DFT results

crystal	space group	case	experiment	functional	result
Mg26O25	P4/mmm	-	-	r²SCAN	magnetic moment 0.00 Bohr magnetons per atom
K18Ni10Sn11O40	P1	-	-	r2SCAN+U	incompressibility 98 GPa
(010)-oriented intermetallic Ti3Re2AuHg surface	No. 65	-	-	r²SCAN	γ_surf 1.06 J/m^2
lithium strontium ruthenium silicide (Li2SrRuSi)	No. 129	-	-	r²SCAN	modulus of rigidity 17 GPa; tensile modulus 45 GPa
intermetallic MgPd2In2	No. 164	-	-	r²SCAN	density ρ 8.03 g/cm³; energy relative to competing phases -22 meV per atom; atomisation energy per atom 3.56 eV atom⁻¹; DOS(EF) 0.33 per eV per atom
yttrium nickel silicide (YNiSi3)	No. 65	(101) slab, spin-restricted	-	r²SCAN	workfunction 3.94 eV
W12Ru24Pd6Be6B12H	No. 6	spin-restricted	-	r²SCAN	atomic volume 11.8 Å3/atom
KBaScPoO6	No. 129	-	-	r²SCAN	magnetic moment 0.00 Bohr magnetons per atom
Nb2S3	P6322	-	Nb2S3 (phase not stated): density = 5.9 g/cm³ (pycnometry)	r²SCAN	density ρ 5.04 g/cm³; energy relative to competing phases -31 meV per atom; atomisation energy per atom 5.69 eV atom⁻¹
Ca23PbW7PoO48	No. 2	-	-	r²SCAN	formation energy from the elements -2.90 eV atom⁻¹
potassium barium copper phosphide (KBa8Cu8P8)	No. 10	-	-	r2SCAN+rVV10	magnetic moment 0.00 Bohr magnetons per atom
Y4O4TeF2	No. 139	interstitial H atom (H(i))	-	r2SCAN, against HSE06's band edges	donor ionization energy 1.17 eV; acceptor level above the VBM 0.50 eV; distance of the deepest charge transition level from the closer band edge 0.50 eV; formation energy of interstitial H⁺ with the Fermi level at the valence band maximum 1.34 eV
Li12Mo6O23Se	P1	-	-	HSE06	formation energy from the elements -2.11 eV atom⁻¹
lanthanum niobium oxide (LaNb3O6)	No. 182	-	-	r²SCAN	incompressibility 164 GPa
potassium hafnium titanium nitride (K4Hf3Ti9N16)	No. 6	compare: mixture	-	LDA	band gap calculated within the local density approximation 0.00 eV
Ag3HgRu4O12	R3m	neutral O vacancy, O-rich	-	r²SCAN	ΔEf 2.15 eV
Zn2P2Se6	No. 148	-	-	HSE06	calculated min. direct gap 2.54 eV; density ρ 4.30 g/cm³; energy relative to competing phases 3 meV per atom
scandium niobium silicide (ScNb4Si3)	No. 140	-	-	a learned potential, on a structure that the potential relaxed and DFT didn't	volume after relaxation with a machine-learning interatomic potential instead of DFT 16.19 Å3/atom; energy of formation ΔEf from a machine-learned interatomic potential at the geometry optimized with that potential rather than DFT -0.671 eV atom⁻¹; energy relative to competing phases from a machine-learning potential, on a geometry optimized with the potential but not with DFT 60 meV per atom
intermetallic NiCu2Au5	No. 123	-	-	r²SCAN	formation energy from the elements 0.00 eV atom⁻¹
Fe2VSi	Fm-3m	neutral Fe vacancy	-	r²SCAN	net moment change per monovacancy (ΔM_vac) 2.07 Bohr magnetons
titanium nitride (Ti12N13)	No. 164	-	-	r2SCAN+rVV10	atomic volume 9.4 Å3/atom
Cu8Ni4Fe3AlS16	No. 81	-	-	r²SCAN	atomic volume 17.5 Å3/atom
lanthanum palladium germanide (LaPdGe2)	No. 63	-	-	r²SCAN	formation energy from the elements -0.89 eV atom⁻¹
TiRe3N6	P63/mcm	-	-	r²SCAN	formation energy from the elements -0.46 eV atom⁻¹
yttrium germanide (Y5Ge4)	No. 64	(100) slab	-	r²SCAN	workfunction 4.58 eV
(001)-oriented Mg7GeMo16O56 surface	No. 1	-	-	r²SCAN	γ_surf 0.15 J/m^2
Al3BN4	No. 8	-	-	HSE06	calculated band gap 5.29 eV
magnesium nickel silicide (MgNiSi)	No. 129	(001) slab, slab: large	-	r²SCAN	H adsorption energy (r2SCAN) -0.37 eV; *CO adsorption energy ΔE from r2SCAN -0.96 eV; r2SCAN adsorption energy of H relative to that of CO 0.59 eV
YB3O6	No. 14	-	-	r²SCAN	atomic volume 9.6 Å3/atom
MoTeO6	R-3	-	-	r²SCAN	magnetic moment 0.00 Bohr magnetons per atom
cesium magnesium tin selenide (Cs2MgSnSe4)	No. 121	-	-	r2SCAN+rVV10	density ρ 4.64 g/cm³; energy relative to competing phases 11 meV per atom; atomisation energy per atom 3.40 eV atom⁻¹
BaLa3SbTe3	No. 123	-	-	r²SCAN	surface energy of the most stable facet and termination 0.32 J/m^2; WF of the most easily formed facet in its most stable termination 1.95 eV